Calculated properties

| Crystal | Space group | System | Method | Remark | Result |
|---|---|---|---|---|---|
| PdOsAs | F4̄3m | - | SOGGA | - | lowest optical phonon at the zone centre (negative if imaginary) 197.2 cm⁻¹ |
| Bi₃Ru₂Co₄Mn₃ | Imm2 | - | r2SCAN | - | mean distance from Co to its 8 nearest neighbours 2.682 Å |
| tungsten trisulfide | Pmma | - | r2SCAN | - | highest zone-centre vibration of the computed cell 551.5 cm⁻¹ |
| SnAg₂BaTe₄ | I222 | - | SevenNet-0 (machine-learned potential) | - | volume 35 Å³ per atom |
| polonium dioxide | Fm3̄m | (001)-plane biaxial strain: +3% | LDA+SOC | - | lowest optical phonon at the zone centre (negative if imaginary) 45.90 cm⁻¹ |
| MnTa₃S₈ | R3̄m | - | rVV10 | - | elastic constant C13 15.90 GPa; elastic constant C33 51.80 GPa; elastic constant C44 6.01 GPa; highest zone-centre vibration of the computed cell 359.4 cm⁻¹; largest spin moment on one atom 2.131 μB; energy of mixing from MnS2 and TaS2 in the R-3m structure 10.18 meV/atom |
| AuZrGe₂ | P4/nmm | keeping the ZrCuGe₂ lattice | HSE12s | - | lowest optical phonon at the zone centre (negative if imaginary) 35.08 cm⁻¹ |
| GaAlZn₄Sr₂Ge₂ | Amm2 | - | PBEsol+D3(BJ) | doubtful: it includes the strain energy of another functional's geometry | formation energy -0.4 eV per atom |
| RhMgRbH₆ | F4̄3m | - | PBEsol | without LO-TO splitting | highest zone-center phonon frequency 1886 cm⁻¹ |
| SnHf₂SSe₅ | P3m1 | - | RS-DDH | - | calculated smallest direct gap 1.743 eV |
| Nb₃Ta₃Zr₂O₁₂ | P1 | - | SevenNet-0 (machine-learned potential) | - | shear modulus (Hill average) 43.17 GPa; Young's modulus (Hill average) 115.1 GPa; highest zone-centre vibration of the computed cell 632.9 cm⁻¹; energy of mixing from ZrNb3O6 and ZrTa3O6 in the R-3 structure -11.00 meV/atom; Poisson's ratio (Hill average) 0.333; longitudinal speed of sound in a polycrystal 4.991 km/s |
| Fe₂O₅ | C2/m | - | HSE03 | not the ground state | net magnetic moment 1.0 μB per atom |
| Cu₃Mg₂As | R3̄m | - | MS-PBEl | - | calculated band gap 0.0 eV |
| Mg2PtSi | P63/mmc | - | HISS | - | calculated band gap 0.0 eV |
| Nb3Ru4Cu | I4/mmm | - | r2SCAN | - | lattice constant a 4.422 Å; lattice constant c 12.30 Å; density 10.31 g/cm³; mean distance to the nearest neighbour 2.639 Å |
| PdLaGe | P6₃/mmc | - | r2SCAN | - | resistivity from phonons at 300 K (in the basal plane) 55.49 μΩ cm; resistivity from phonons at 300 K (along c) 283.7 μΩ cm; electron-phonon coupling constant λ 1.601; electrons' mean free path at 300 K 2.346 nm |
| PdAgC2 | P63/mmc | - | HSE06 | - | elastic constant C33 430.2 GPa; elastic constant C44 28.02 GPa; Poisson's ratio (Hill average) 0.386; longitudinal speed of sound in a polycrystal 5.209 km/s; transverse speed of sound in a polycrystal 2.248 km/s; elastic Debye temperature 325.9 K |
| Cd₃ZnSe₂Te₂ | Amm2 | - | PBEsol | - | transverse speed of sound in a polycrystal 1.692 km/s; elastic Debye temperature 183.3 K |
| InAg₂ | Fd3̄m | - | LDA | - | volume 19 Å³ per atom |
| MgPo | F-43m | - | PBEsol | - | volume 36 Å³ per atom |
| AlGa₂In₂Sb₅ | R3m | - | HSE06 | - | calculated band gap 0.3 eV |
| Sc4Al3N7 | R-3m | - | HSE06 | - | calculated smallest direct gap 2.308 eV; hole mass (harmonic mean over directions) 0.445 m_e |
| GaScCu₂S₄ | I4̄ | - | HSE06 | - | calculated band gap 2.6 eV |
| GeBiSe₃ | P3̄1m | - | r2SCAN+D3(BJ) | - | volume 28 Å³ per atom |